When the band of the Al-O stretch of O bonded to Al, In and Zn (mixed with the skeletal bend at Al bonded to Cl and three O; Zn-O stretch of O bonded to Al, In and Zn; the lower in wavenumber of 2 such; one mode per cell) at the reacting site after the step O-H* + O-AlCl2* → (O)2AlCl* + HCl (earlier: AlCl3 monomer binds at O-H and loses Cl as HCl) on a-InGaZnO4 (6.9 OH/nm²) (simulation cell of 1.2 nm²) is calculated with DFT (PBEsol) (remark: not checked against measurements; one small patch, and a learned potential made the glass; other bonds also changed, which the equation doesn't show; the product may have lower forms; rough, from few k-points), the infrared intensity (per cell, summed over both in-plane directions) is 390 km/mol. When a dangling bond on a Ge atom back-bonded to two Ge and one Si, near the interface between SiO2 and unstrained Si0.25Ge0.75(001) (0.5 Å into the Si0.25Ge0.75 from interface 2, total charge 0, reaction: Ge-H + H2O → Ge-OH + H2) is calculated with r2SCAN + transition-state theory with a kT/h prefactor (remark: one path at one site in one model; not checked against measurements), the log10 of the zero-point-corrected forward rate per second (at 125 °C) is -11.3 and the log10 of the zero-point-corrected forward rate per second (at 400 °C) is -1.2. When the B_Si-Li_i complex in α-quartz silica (charge -1, spin 1/2, about C1 symmetry, nucleus: O with 2 Si at 1.60 to 1.75 Å and 1 Li at 2.09 Å, 1.75 Å from the atom with the most spin) is calculated with r2SCAN on HSE06 geometries (remark: this charge is never the stable one), the quadrupole coupling eQVzz/h of ¹⁷O is -4.51 MHz and the net spin on the atom (in its Voronoi cell) is 0.113 electrons. When silicon diffusion via vacancies in cubic aluminum (Al) (Fm-3m, cubic) (on the Al sublattice, in a pair with one Al vacancy) is calculated with r2SCAN meta-GGA (remark: this method missed its lab check on differences between solutes), the activation energy of diffusion with equilibrium vacancies is 1.35 eV and the activation energy of diffusion at a fixed vacancy concentration is 0.62 eV. When an O atom (bonded to 3 In at 2.07 to 2.12 Å) in amorphous In-Ga-Zn oxide (In:Ga:Zn = 2:1:2) (defect-free, quenched sample 6) is calculated with r2SCAN with semicore states (remark: such values missed their lab check; a learned potential made the glass), the quadrupole coupling C_Q of ¹⁷O is 4.98 MHz. We ran r2SCAN+rVV10 on a surface O atom (bonded to 2 Zn, and to Ga of the adsorbate; 0.2 Å above the adsorbate-free surface's top heavy atom) beside the adsorbed product of the step O-H* + GaCl3 → O-GaCl2* + HCl on hydroxylated wurtzite ZnO(0001) (5.6 bridging OH/nm²) (areal coverage of 0.92 per square nanometer) (remark: the slab has an unscreened polarization field; the product may have lower forms) and found that its shortest bond length O-Zn is 1.97 Å, its longest bond length O-Zn is 2.21 Å and its bond length O-Ga (to the adsorbate) is 1.77 Å. We ran LAK on r2SCAN geometries on an In atom (bonded to 6 O; 3.61 Å from the defect) at an O vacancy (charge +2; the missing O was bonded to 4 In; nearest metals In at 1.8 Å, In at 2.3 Å, In at 2.5 Å, In at 2.8 Å and Ga at 3.5 Å) in amorphous In-Ga-O with In:Ga = 2:1 (remark: such values missed their lab check, which had only other elements; a learned potential made the glass; includes a lasting rearrangement of the glass) and found that its quadrupole coupling C_Q of ¹¹⁵In is -128 MHz. We ran rev-vdW-DF2 on the reaction IrCp(CO)2* → Ir(cyclo[CCHCHCHCH])(CO)2* + H* on Ir(211) precovered with 5.5 H per nm² (A = 1.82 nm²) (remark: this method missed its lab check on clean surfaces' barriers; an adsorbate's ring lies on the surface, and has nearly left its metal) and found that its activation barrier from the adsorbed reactant is 0.76 eV. When Mn at the coincidence interface of Rh(111) with two sheets of graphene (one solute atom per 0.81 nm², matched at 13:16 surface cells, rotated by 13.9°, graphene strained by -1.6% and -1.6%) is calculated with r2SCAN+rVV10 (remark: the same calculation in r2SCAN missed its lab check; an idealized interface, with no sites tried inside the graphene; the host has moments that may be an artifact), the Rice-Wang change in the work of separation per solute atom (negative if embrittling) (solute on the Rh fracture surface) is -0.03 eV and the change in the work of separation per area (solute on the Rh fracture surface) is -0.01 J/m². We ran DFT (PBEsol) on Al substituting for Ni at the coincidence interface of Si-terminated NiSi2(111) with N-terminated TiN(111) (solute coverage 1 atom per 0.88 nm², 7:12 coincidence cell, 10.9° rotation, TiN strained -2.8% and -2.8%) (remark: the same calculation in r2SCAN missed its lab check; an idealized interface, with no sites tried inside the TiN; the conductor would break within itself first; the fracture surfaces are metastable) and found that its Rice-Wang change in the work of separation per solute atom (negative if embrittling) (solute on the TiN fracture surface) is -1.08 eV. When BP (F-43m) with a substitutional carbon concentration of 1.3×10²¹ cm⁻³ (3.12% of the phosphorus sublattice) (periodic dopants in the neutral charge state, lattice vectors of the r2SCAN-relaxed undoped host, spin-orbit effects omitted) is calculated with LAK on r2SCAN geometries (remark: not checked against measurements), the shift of the valence band edge on doping (aligned at the host's cores) is 0.117 eV, the spectral weight kept by the valence band edge is 98 %, the share of the valence band edge on C is 2.3 %, the shift of the conduction band edge on doping (aligned at the host's cores) is 0.107 eV, the spectral weight kept by the conduction band edge is 99 % and the share of the conduction band edge on C is 0.3 %. When the loss of one H atom from adsorbed CH2CCHC to the Al/Ru-terminated RuAl(110) surface, leaving CHCCHC* and H* is calculated with RPBE//rev-vdW-DF2 (remark: not checked against measurements), the reaction energy (each species adsorbed separately) is -0.22 eV.